pyrochroite Mn(OH)2 (P-3m1); r2SCAN+U+rVV10; electric field gradient (EFG) Vzz at manganese nuclei 2.28 ×10²¹ V/m²; electric field gradient asymmetry η at the manganese nucleus 0.03; Mn NQCC (absolute value) 18.2 MHz; maximum manganese nuclear quadrupole resonance (NQR) frequency 5.46 MHz; electric field gradient (EFG) Vzz at oxygen nuclei 11.9 ×10²¹ V/m²; electric field gradient asymmetry η at the oxygen nucleus 0.00
Ge2Mg2SrZn2 (R-3m); DFT-r2SCAN; ρλ product along the least favorable axis 44.9 ×10⁻¹⁶ Ω m²